clean Cu(111), reaction Hf(OiPr)4 → Hf(OiPr)3* + OiPr* (Hf(OiPr)4 = tetraisopropoxohafnium) at a full inhibitor layer of acetylacetone (enol) (bound by Hacac → C5H7O2* + ½ H2; 2.7 per nm²), less one molecule per cell,, 1.48 nm² cell, gas at 10 Pa
functional: transition-state theory on rev-vdW-DF2//r²SCAN+rVV10
remark: not checked against measurements; from a constrained structure, not a true saddle; the inhibitors move aside, over an unknown barrier; with estimated vibrations
Arrhenius activation energy Ea with the adsorbed state as initial state, T = 250 °C: 0.89 eV
log k (base 10, k in s⁻¹) for the surface reaction from the adsorbed state at 250 °C: 4.5
log10 of the one-way (forward) rate per site in s⁻¹ at 250 °C, with no reverse reaction: -6.1

methylated amorphous SiO2 with 2.8 × 10¹⁴ Si-CH3/cm² and 1.4 × 10¹⁴ OH/cm² (SiOCH model), reaction O-H* + Hf(MeCp)2Me(OMe) → O-Hf(MeCp)2Me* + MeOH (Hf(MeCp)2Me(OMe) = methoxo(methyl)bis(methylcyclopentadienyl)hafnium), 1.45 nm² cell, gas at 10 Pa
functional: transition-state theory on r²SCAN+rVV10
remark: this method missed its lab check on sticking probabilities; one patch of a glass that a learned potential made; the slab may have a lower form
Arrhenius activation energy Ea with the adsorbed state as initial state, T = 250 °C: 0.49 eV
log₁₀ of the Arrhenius prefactor for the surface reaction starting from the adsorbed state, in s⁻¹, at 250 °C: 12.1
log k (base 10, k in s⁻¹) for the surface reaction from the adsorbed state at 250 °C: 7.4
log10 of the reverse rate constant in s⁻¹ at 250 °C: 11.7
log10 of the probability of reaction per gas-surface collision at 250 °C: -3.6